At the r2SCAN+U+rVV10 level, Co8AlTi3TcSi16O51 in P1 shows a volume of 14.9 Å³/atom.